Calculated properties

Q: What does rev-vdW-DF2 give for the reaction Mo(N(CH3)2)3N* → Mo(N(CH3)2)2N* + N(CH3)2* on Mo/N-terminated β-Mo2N(001) (remark: this method puts whole depositions too far uphill)?
A: The ΔrE for separately adsorbed species is -0.21 eV.

Task: estimate the RPBE//rev-vdW-DF2 result for the reaction CH3CHC* → CH2CHC* + H* on Ni/Si-terminated NiSi(111) (remark: not checked against measurements).
Answer: ΔrE for separately adsorbed species 0.08 eV

Task: estimate the r2SCAN+rVV10 result for the reaction Hf(NMe2)4 → Hf(NMe2)3* + NMe2* (Hf(NMe2)4 = tetrakis(dimethylamido)hafnium) at a full inhibitor layer of 1,2,4-triazole (bound by triazole → C2H3N3*; 3.8 per nm²) on Ru(0001) (clean surface) (surface cell area 1.57 nm²) (remark: not checked against measurements; the inhibitors move aside, over an unknown barrier).
Answer: adsorbed-product state energy with respect to the isolated reactants -0.17 eV

Task: estimate the optB88-vdW//rev-vdW-DF2 result for the reaction TaBr5* + AlI3* → AlBrI3* + TaBr4* on the Al-terminated Al3Ta(110) surface (remark: this method puts whole depositions too far uphill; a bond is so stretched that an adsorbate may be little more than its pieces).
Answer: ΔrE for separately adsorbed species -0.55 eV

Task: estimate the optB88-vdW//rev-vdW-DF2 result for the reaction MoOCl* → MoCl* + O* on Si-terminated Mo3Si(110) (remark: this method puts whole depositions too far uphill).
Answer: ΔrE for separately adsorbed species 0.30 eV

Q: What does ωB97M-V//r2SCAN+rVV10 give for the reaction aniline → NHPh* + H* (by N-H scission) on wurtzite-phase ZnO(0001) hydroxylated to a coverage of 5.6 bridge-bonded OH per nm² (surface cell area 1.08 nm²) (remark: not checked against measurements; the polar slab has an unscreened field)?
A: The adsorbed-product state energy with respect to the isolated reactants is -1.21 eV.

Q: What does RPBE//rev-vdW-DF2 give for the reaction Ir(Cp)* → Ir* + (Cp)* on Ir(211) (remark: this method puts whole depositions too far uphill)?
A: The ΔrE for separately adsorbed species is 0.07 eV.

Q: What does RPBE//rev-vdW-DF2 give for the reaction Al(C2H5)3F* → Al(C2H5)3* + F* on Al/Rh-terminated RhAl(110) (remark: this method puts whole depositions too far uphill; a bond is so stretched that an adsorbate may be little more than its pieces)?
A: The ΔrE for separately adsorbed species is 0.11 eV.

Q: What does optB88-vdW//rev-vdW-DF2 give for the H-elimination step cyclo[C(CH3)CH2CH2CHCHCH]* → cyclo[C(CH3)CH2CHCHCHCH]* + H* on an Mo(110) slab (remark: not checked against measurements)?
A: The ΔrE for separately adsorbed species is -0.51 eV.

Q: What does RPBE//r2SCAN+rVV10 give for the etch step XeF2(g) → F (on 3 Rh) + XeF (on 1 Rh) (XeF2 breaking its Xe-F bond) on clean Rh(111) slab (0.99 nm² supercell) (remark: not checked against measurements; its electronic state is in doubt; r2SCAN+rVV10's magnetism here may be an artefact)?
A: The reaction energy from the separated reactants to the product is -1.13 eV.

Q: What does r2SCAN+rVV10//rev-vdW-DF2 give for the reaction WO2Cl* → WOCl* + O* on Si-terminated tetragonal WSi2(112) (remark: this method puts whole depositions too far uphill; the surface itself rearranges)?
A: The ΔrE for separately adsorbed species is -0.05 eV.

Q: What does r2SCAN+rVV10//rev-vdW-DF2 give for the reaction ScCp2* + AlH(CH3)2Cl* → Sc(CH3)Cp2* + AlH(CH3)Cl* on Al/Sc-terminated Al3Sc(111) (remark: this method puts whole depositions too far uphill)?
A: The ΔrE for separately adsorbed species is 0.23 eV.